Simulation summary

Formula & Space group & Case & Theory & V/N [Å3/atom] \\
\hline
Ba$_2$YInAg$_2$S$_2$Se$_4$ & C2/m, no. 12 & uniaxial strain ε = +1.5% along [100] & DFT (PBEsol) & 24.8 \\